Simulation summary

KMn4O5F [P-4m2]; PBE+U; net spin moment: 0.00 Bohr magnetons per atom
IrMn [Cmmm]; WC (remark: not the ground state); net spin moment: 1.80 Bohr magnetons per atom
Tl2Fe2Ge2O7 [Ama2]; r2SCAN meta-GGA; net spin moment: 0.00 Bohr magnetons per atom
Ca₂VOF₆ [Cc]; r2SCAN meta-GGA; net spin moment: 0.10 Bohr magnetons per atom